Calculated properties

crystal, space group, case, functional, remark, isotropic HFCC for ¹³C [MHz], anisotropic ¹³C HFC A_aniso (A∥ = A_iso + 2A_aniso) [MHz]
C, Fd-3m, "interstitial C next to interstitial C, charge -1, spin 1/2, about C1 symmetry, nucleus: C with 4 C at 1.55 to 1.56 Å, 4.39 Å from the atom with the most spin", r2SCAN on HSE06 geometries, in a test radical the isotropic part was over 25% off the all-electron value, 31.8, 1.68
4H-SiC, -, "Cl dopant on a C site (Cl_C), 4H polytype, charge 0, spin 1/2, on the hexagonal site of C, about Cs symmetry, nucleus: C with 4 Si at 1.88 to 1.89 Å, 4.38 Å from the atom with the most spin, mean of 2 alike", r2SCAN on HSE06 geometries, in a test radical the isotropic part was over 25% off the all-electron value, 20.8, 1.55